{"formula": "monoclinic Pt5B2", "sg": "C2/c, no. 15", "xc": "DFT (r2SCAN)", "surface energy γ of the lowest-energy face in its most stable termination at the boron-rich limit [J m⁻²]": 1.39, "electron work function for the energetically most favorable surface orientation and termination in the boron-rich limit [eV]": 5.46}